Computed values

| Compound | Case | Theory | Remark | Result |
|---|---|---|---|---|
| H/Si(100)-(2×1) (1 H per dimer atom) + HCl (3.4 nm⁻²) | recoil ejection of Cl from the surface, chlorine at the very top of the slab, attached through 1 Cl–Si bond, recoiling perpendicularly outward, 0 K, 1.18 nm² cell | RPBE on r2SCAN geometries | the same calculation in r2SCAN missed its lab check on differences between elements' cohesive energies | ΔE for removal of neutral Cl to infinity (all atoms frozen) 4.19 eV |
| β-Si3N4 (0001) with surface densities of 6.0 nm⁻² for OH and 6.0 nm⁻² for NH | F atom (in HF, which has no bond to the surface; bonded to H; donating an H bond to O) of reacted F2 (split into HF (with H from the slab, with no bond to the surface) and F (on N)), surface coverage 0.67 nm⁻² | r2SCAN ΔSCF on r2SCAN+rVV10 geometries | not checked against measurements; the surface is metastable, as it has a lower form; other products may be lower | F 1s core-level shift (CLS) from F bonded to F in the free F2 molecule -5.06 eV; ΔBE_initial(F 1s) vs F bonded to F in gas-phase F2 -3.73 eV; core-hole screening component of the F 1s XPS shift relative to F-bonded F in gaseous F2 -1.33 eV |
| adsorbate-free Ru(0001) | C atom (in C13H17HfO; bonded to 3 C and Hf; one of 2 alike) of reacted Hf(MeCp)2Me(OMe) (split into C13H17HfO (on Ru) and CH3 (on Ru)), surface coverage 0.63 nm⁻² | PBEsol ΔSCF on r2SCAN+rVV10 geometries | not checked against measurements; other products may be lower | core-level C 1s binding-energy shift (relative to C bonded to 3 C and Hf in gaseous Hf(MeCp)2Me(OMe), after adding the adsorbate-free surface's work function) -0.18 eV |
| pristine am-InGaZnO4 surface | F atom (bonded to Zn and In of the surface) of reacted NF3 (split into NO (with O from the slab, on O), F (on In and Zn) and 2 × F (on Ga)), surface coverage 0.86 nm⁻² | r2SCAN on r2SCAN+rVV10 geometries | one small patch, and a learned potential made the glass; other products may be lower | Q_Bader of F (ground state) -0.74 e; final-state Bader charge of F, including the core-hole charge -0.01 e; adsorbate Bader electron gain in the core-hole state (overstates charge transfer) 0.25 |
| amorphous Al2O3 | one Ar atom | PBE0-D3(BJ) on r2SCAN+rVV10 geometries | not checked against measurements; a learned potential made the glass; in some cells counted from a lower form of the glass | solution energy at the most stable site (relative to the free gas, negative if bound, median of 5 cells) 1.13 eV |
| an isolated pair of neutral Sc and Ir atoms | lowest electronic state found, relative to the separate atoms | scalar-relativistic CCSD(T) | not checked against measurements | potential energy of interaction with the atoms 0.7 Å apart 671.3 eV; potential energy of interaction with the atoms 0.8 Å apart 386.0 eV; potential energy of interaction with the atoms 0.9 Å apart 226.5 eV |
| gaseous HfMe4 | name: tetramethylhafnium | r2SCAN-D4//ωB97X-D3(BJ) | not checked against measurements; the ion is at best metastable | electron affinity (adiabatic) -0.28 eV; anion VDE 0.64 eV |
| B20 CoSi(001)/B20 CoSi(001) interface with 7.8 × 10¹⁴ F atoms/cm² | stacking from bottom to top, close-packed rows parallel | RPBE | the same calculation in r2SCAN missed its lab check; an idealized interface; the parted faces rebuild; a small or negative work is unsure | minimum work of separation 0.10 J/m^2 |